crystal	symmetry	case	theory	remark	result
monoclinic ZrO2	P21/c	Cl on O's site next to F on O's site, charge -1, spin 1/2, on the O site with 3 Zr at a mean 2.09 Å and the O site with 3 Zr at a mean 2.09 Å, about C1 symmetry, nucleus: F with 3 Zr at 2.16 to 2.35 Å, part of the defect, 4.63 Å from the atom with the most spin	r²SCAN on HSE06 geometries	this charge is never the stable one; in a test radical the isotropic part was over 25% off the all-electron value	¹⁹F isotropic hyperfine interaction A_iso 5.66 MHz; ¹⁹F dipolar hyperfine coupling T (A∥ = A_iso + 2T) 1.91 MHz
theta-Al2O3	C2/m	F on O's site next to a vacancy of O, charge 0, spin 1/2, on the O site with 3 Al at a mean 1.83 Å and the O site with 3 Al at a mean 1.79 Å, about C1 symmetry, nucleus: F with 3 Al at 1.92 to 2.14 Å, part of the defect, 2.14 Å from the atom with the most spin	hybrid DFT (HSE06)	in a test radical the isotropic part was over 25% off the all-electron value	¹⁹F isotropic hyperfine interaction A_iso 315 MHz; ¹⁹F dipolar hyperfine coupling T (A∥ = A_iso + 2T) 22.0 MHz
baddeleyite-type HfO2	-	nearest-neighbor Ti(Hf)–F(O) pair, charge -1, spin 1, on the O site with 3 Hf at a mean 2.08 Å, about C1 symmetry, nucleus: F with 2 Hf at 2.10 to 2.22 Å and 1 Ti at 2.22 Å, part of the defect, 2.22 Å from the atom with the most spin	PBEsol on HSE06 geometries	in a test radical the isotropic part was over 25% off the all-electron value	¹⁹F isotropic hyperfine interaction A_iso -3.17 MHz; ¹⁹F dipolar hyperfine coupling T (A∥ = A_iso + 2T) 5.80 MHz
GaN	-	nearest-neighbor F(N)–Al(Ga) pair, charge +1, spin 1/2, about Cs symmetry, nucleus: F with 1 Al at 1.81 Å, part of the defect, 2.66 Å from the atom with the most spin	r²SCAN on HSE06 geometries	this charge is never the stable one; in a test radical the isotropic part was over 25% off the all-electron value	¹⁹F isotropic hyperfine interaction A_iso 1407 MHz; ¹⁹F dipolar hyperfine coupling T (A∥ = A_iso + 2T) 92.6 MHz
rutile SnO2	-	nearest-neighbor Zn(Sn)–F(O) pair, charge 0, spin 1/2, about Cs symmetry, nucleus: F with 2 Sn at 2.11 to 2.12 Å, part of the defect, 3.33 Å from the atom with the most spin	DD-PBE0 on HSE06 geometries	-	¹⁹F isotropic hyperfine interaction A_iso -2.41 MHz; ¹⁹F dipolar hyperfine coupling T (A∥ = A_iso + 2T) 1.38 MHz; atomic spin population (Voronoi partitioning) -0.001 electrons
4H-SiC	P63mc	complex formed by the F interstitial and vanadium incorporated on the Si sublattice, 4H polytype, charge -1, spin 1/2, on the hexagonal site of Si, about Cs symmetry, nucleus: F with 2 Si at 1.87 to 1.88 Å and 1 V at 1.89 Å, part of the defect, 1.89 Å from the atom with the most spin	DD-PBE0 on HSE06 geometries	a mean over unlike nuclei or directions	¹⁹F isotropic hyperfine interaction A_iso -3.02 MHz; ¹⁹F dipolar hyperfine coupling T (A∥ = A_iso + 2T) 8.34 MHz; atomic spin population (Voronoi partitioning) 0.013 electrons
hafnon (HfSiO4)	-	nearest-neighbor H(i)–F(O) pair, charge +1, spin 1/2, about C1 symmetry, nucleus: F with 1 Si at 1.70 Å and 2 Hf at 2.28 to 2.60 Å, part of the defect, 2.01 Å from the atom with the most spin	r²SCAN on HSE06 geometries	this charge is never the stable one; in a test radical the isotropic part was over 25% off the all-electron value	¹⁹F isotropic hyperfine interaction A_iso 420 MHz; ¹⁹F dipolar hyperfine coupling T (A∥ = A_iso + 2T) 118 MHz